Simulation summary

Within optB88-vdW, a (10-10) slab of hexagonal Sc2HfZn6 in P6/mmm, #191 (thickness t = 6.4 Å) (remark: doubtful: it includes the strain energy of another functional's geometry) is found to have a surface energy of 1.57 J m-2.

A (010) slab of orthorhombic Ca2CdAs2 in Cmc21, #36 (thickness t = 16.2 Å) was studied in GAM (remark: doubtful: it includes the strain energy of another functional's geometry), where its surface energy equals 0.61 J m-2.